First-principles data

At the PBE level, Tl₃I₂Br (P-6m2) shows a mean electron effective mass of 0.27 electron masses.